Computed values

Cd₅Zn₃S₆Te₂ (R3m, No. 160), neutral Te vacancy (site 1 of 2), periodic cell with 48 atoms
functional: r²SCAN+D3(BJ)
remark: doubtful
total spin moment ms of the cell: 0.201 Bohr magnetons
maximum atom-resolved spin moment: 0.050 Bohr magnetons

TlHfS₂Cl (P2₁/m, No. 11), (010) face, film thickness 12.8 Å
functional: MACE-MPA-0 (machine-learned potential)
surface energy per unit area: 0.3 J m-2

MgFe2 (P63/mmc)
functional: HSE12
net magnetization: 1.8 μ_B/atom

MgLa₂Ir₃Ge₄ (P-4m2, No. 115), Cd on the Mg site, 1 of 4 replaced
functional: rev-vdW-DF2
remark: doubtful: it includes the strain energy of another functional's geometry
substitutional energy: 0.4 eV